Task: estimate the HSE06 hybrid DFT result for tetragonal lithium hexafluororhodate(IV) [P4₂/mnm].
Answer: maximum absolute local magnetic moment on Rh (atomic-sphere integration) 0.62 μ_B

Q: What does r2SCAN meta-GGA give for Sr2Zn3Ga5 [Ibam]?
A: The reflectivity (450 nm) is 55 %, the reflectivity (550 nm) is 56 %, the reflectivity (633 nm) is 57 % and the reflectivity (650 nm) is 57 %.

Task: estimate the r2SCAN meta-GGA result for orthorhombic InCuPtPd [Pmmm].
Answer: size of the Cu NMR quadrupolar coupling CQ 16.1 MHz, highest-frequency Cu NQR line 8.26 MHz, electric field gradient Vzz at In 3.91 ×10²¹ V/m², (Vxx − Vyy)/Vzz at the In site 0.64, size of the In NMR quadrupolar coupling CQ 72.9 MHz and highest-frequency In NQR line 11.7 MHz

Task: estimate the r2SCAN+rVV10 result for Rb2NaPaSe4 [P2/m].
Answer: dNN(Pa–Se) 2.69 angstrom, dNN(Na–Se) 2.98 angstrom and dNN(Rb–Se) 3.32 angstrom

Q: What does r2SCAN meta-GGA give for SrAgAl2Si [Imm2]?
A: The electric field gradient Vzz at Si is -0.36 ×10²¹ V/m² and the (Vxx − Vyy)/Vzz at the Si site is 0.94.

Task: estimate the r2SCAN+U+rVV10 result for cubic Mn₃NaCs₄Br₁₂ [Im3̄m].
Answer: computed energy gap for the semiconducting spin direction 3.87 eV

Task: estimate the r2SCAN meta-GGA result for Fe2CoPt5 [Pbam].
Answer: slope of ln(magnetic moment) vs. ln(volume) 0.40 and inverse volume compressibility 234 GPa

Q: What does r2SCAN+rVV10 give for monoclinic UAu₂Na₂Te₄ [C2/m]?
A: The spacing between the uppermost valence band and the next one of like spin is 0.08 eV.

Q: What does r2SCAN meta-GGA give for cubic RuFeTaTi [F4̄3m]?
A: The titanium 3d occupation number per atom is 2.8, the centroid of the occupied Ti 3d PDOS (EF = 0) is -2.48 eV, the tantalum 5d occupation number per atom is 4.0, the centroid of the occupied Ta 5d PDOS (EF = 0) is -3.05 eV, the iron 3d occupation number per atom is 6.9 and the centroid of the occupied Fe 3d PDOS (EF = 0) is -2.08 eV.

Task: estimate the r2SCAN meta-GGA result for orthorhombic Rh₂Rb₃O₄ [Cmcm].
Answer: mean Bader atomic volume of rubidium 24.9 Å³, mean Bader atomic volume of rhodium 18.9 Å³ and mean Bader atomic volume of oxygen 14.1 Å³

Q: What does r2SCAN+rVV10 give for orthorhombic La₂GeBi [Cmcm]?
A: The D(EF) is 0.54 per eV per atom.

Q: What does r2SCAN meta-GGA give for HoRu2Ge2 [I4/mmm]?
A: The imaginary part of the dielectric constant due to interband transitions at 0.5 eV is 29, the imaginary part of the dielectric constant due to interband transitions at 0.75 eV is 35, the imaginary part of the dielectric constant due to interband transitions at 1 eV is 19, the imaginary part of the dielectric constant due to interband transitions at 1.25 eV is 13, the imaginary part of the dielectric constant due to interband transitions at 1.5 eV is 10 and the imaginary part of the dielectric constant due to interband transitions at 2 eV is 16.

Q: What does r2SCAN meta-GGA give for hexagonal Ag₆Y₂Ca [P6/mmm]?
A: The imaginary part of the dielectric constant due to interband transitions at 0.5 eV is 74, the imaginary part of the dielectric constant due to interband transitions at 0.75 eV is 51, the imaginary part of the dielectric constant due to interband transitions at 1 eV is 34, the imaginary part of the dielectric constant due to interband transitions at 1.25 eV is 24, the imaginary part of the dielectric constant due to interband transitions at 1.5 eV is 17 and the imaginary part of the dielectric constant due to interband transitions at 2 eV is 9.5.

Q: What does r2SCAN meta-GGA give for orthorhombic Pd₈Cr₂As [Immm]?
A: The formation energy is -0.18 eV per atom.

Q: What does r2SCAN+rVV10 shifted to the HSE06 gap give for monoclinic Cd₂AsCl₂ [P2₁/c]?
A: The RI (long-wavelength limit) is 2.30, the optical dielectric constant is 5.29, the n at 589 nm is 2.49, the zero-frequency electronic birefringence Δn(0) is 0.014, the Δn(589 nm) is 0.136 and the E_onset (direct absorption, α = 1/μm) is 2.48 eV.

Task: estimate the r2SCAN meta-GGA result for tetragonal Cd₃Rb₄F₁₀ [I4/mmm].
Answer: dNN(Cd–F) 2.20 angstrom and dNN(Rb–F) 2.73 angstrom